First-principles data

At the DFT-LDA level, ZrTiGe (Ima2) shows a D(E) averaged from about 0.4 eV below to about 0.4 eV above EF of 0.717 states/eV per atom. According to DFT-LDA, a neutral H interstitial defect in RbMgIrCl6 (P312) (27-site supercell, all Δμ = 0 relative to the elemental phases) (remark: doubtful: it includes the strain energy of another functional's geometry) has a formation enthalpy of 0.63 eV.